{"compound": "ZrB2", "space_group": "P6/mmm", "system": "C migration by the interstitial mechanism, on the way C takes a site of B and pushes that atom out, at the highest saddle for diffusion within the (001) plane, C next to 2 B, host B displaced off the lattice sites", "method": "r²SCAN", "closest C-B contact [Å]": 1.38, "off-centre distance of carbon from the closest ideal boron site (vacated) [Å]": 0.65, "site-to-site distance d for the C jump [Å]": 0.85}